Calculated properties

| Compound | System | Functional | Remark | Shortest bond length between an O atom of the adsorbate and an Ga atom of the surface [angstrom] | Largest change in O-H bond length on adsorption [angstrom] |
|---|---|---|---|---|---|
| OH on the As-dimer-terminated GaAs(100)-(2×2) surface with one H on each dimer | coverage 0.78 per nm², intact | r2SCAN+rVV10 | at best metastable, as a reacted form is lower in r2SCAN+rVV10; a bond of the surface opens | 2.02 | 0.008 |